Computed values

Formula & Space group & System & Method & Remark & Result \\
\hline
orthorhombic Mo2SCl2 & Cmcm & - & r²SCAN+rVV10 & - & formation energy -1.06 eV/atom \\
Tl2TiTeO6 & R3 & - & r²SCAN+rVV10 & - & volume 16.6 Å³/atom \\
rhombohedral Cu7Zn4S8 & R3m & - & DFT (r2SCAN) & - & density 4.98 g/cm³; energy above competing phases 33 meV/atom; cohesive energy 3.51 eV/atom; states at Fermi level 0.21 per eV per atom \\
tetragonal Pt2Si(101) surface & - & - & r²SCAN+rVV10 & - & surface energy 1.72 J/m2 \\
Cu4Hg2Cd5S9 & C2 & - & the learned potential PET-MAD, at its own relaxed structure and not DFT's & - & volume in a learned potential, at its own relaxed structure 22.20 Å³ per atom; formation energy in a learned potential, at its own relaxed structures -0.488 eV per atom; energy above rivals in a learned potential, at its own relaxed structures 32 meV per atom \\
orthorhombic Ca2DySi3(301) surface & Pnma & - & DFT (r2SCAN) & - & surface energy 1.08 J/m2 \\
Al3GaP4 on +1.9%-strained GaP (anion first) & - & - & VASP (LAK) & positive if it keeps its carrier in the second material & valence band offset 0.486 eV; conduction band offset -0.193 eV \\
orthorhombic BaAgSeF & Cmme & - & hybrid DFT (HSE06) & - & calculated band gap 2.97 eV \\
half-Heusler LiMgP & F-43m & (111) surface & r²SCAN+rVV10 & may be polar & surface energy 0.91 J/m2 \\
Zr2BBr2 & R-3m & - & rev-vdW-DF2 & - & magnetic moment 0.00 μB/atom \\
Si: silicon with 2 Sn added and 3 Si removed, structure 3bc664 & - & - & our DFT code (PBEsol) & - & energy from the start -0.53 eV \\
tetragonal MnClF & P4/mmm & - & r²SCAN+rVV10 & - & formation energy -2.21 eV/atom \\
ZrNiSi & Pnma & (101) surface, no spin & DFT (r2SCAN) & - & surface energy 2.08 J/m2 \\
SrPdGa & Pnma & - & DFT (r2SCAN) & - & density 6.54 g/cm³; energy above competing phases 43 meV/atom; cohesive energy 3.59 eV/atom; states at Fermi level 0.62 per eV per atom \\
gallium-doped germanium grown at 700 °C with a dopant concentration of 10^19.8 cm⁻³ & - & - & VASP (PBEsol with hybrid band edges) & an upper limit & log10 of the compensating charge per cm³ 12 \\
LiNb3O3 & Pm-3m & (100) surface & DFT (r2SCAN) & - & surface energy 1.48 J/m2 \\
Cs2S & R-3m & - & rev-vdW-DF2 & - & calculated band gap 1.91 eV \\
tetragonal Li2MgTi2N4 & P-4m2 & - & DFT (r2SCAN) & - & formation energy -1.23 eV/atom \\
tetragonal BaBrCl & P4/nmm & - & DFT (r2SCAN) & - & volume 35.6 Å³/atom \\
rhombohedral Ra3Ac4O9 & R3 & - & DFT (r2SCAN) & - & formation energy -3.16 eV/atom \\
tetragonal La2As & I4/mmm & - & DFT (PBE) & - & volume 28.9 Å³/atom \\
hexagonal LaCuSn & P6_3/mmc & - & DFT (r2SCAN) & - & magnetic moment 0.00 μB/atom \\
rhombohedral Sr3ScGaO6 & R-3c & - & DFT (r2SCAN) & - & calculated least direct gap 4.58 eV \\
Ga3InAs4 on GaAs at −0.5% strain, cation first & - & - & VASP (LAK) & positive if it keeps its carrier in the second material & conduction band offset -0.260 eV \\
MoS2: monolayer MoS2 with 2 Mo and 1 Pd added, structure 692ebd & - & - & our DFT code (PBEsol) & - & energy from the start -3.17 eV \\
GeSi:Ga (15% Si, N_Ga = 10^20.28 cm⁻³, T_growth = 870 °C) & - & - & VASP (PBEsol with hybrid band edges) & - & log10 of the holes per cm³ 20.28; acceptor level 0.0134 eV; log10 of the compensating charge per cm³ 15.16; log10 of the solubility per cm³ 20.55; supersaturation -0.183 eV \\
trigonal Mg2I3(0001) surface & P-31m & - & r²SCAN+rVV10 & - & surface energy 0.07 J/m2 \\
rhombohedral Sc2AsI2 & R-3m & - & optB86b-vdW & - & barrier to sliding 1.11 meV/Å²; barrier to sliding, at the harder gap if there are two 1.11 meV/Å² \\
orthorhombic La2CuO4 & - & - & DFT (r2SCAN) & - & magnetic moment 0.00 μB/atom \\
hexagonal BaAlGe(10-10) surface & P-6m2 & - & r²SCAN+rVV10 & - & surface energy 0.94 J/m2 \\
Na-doped SnS (10^19.95 cm⁻³) grown at 700 °C with an anion share of 1 & - & - & our DFT code (r²SCAN) & - & log10 of the holes per cm³ 20.44; log10 of the compensating charge per cm³ 15.59; supersaturation -0.274 eV \\
trigonal LiBaHTe & P3m1 & - & hybrid DFT (HSE06) & - & calculated band gap 3.16 eV \\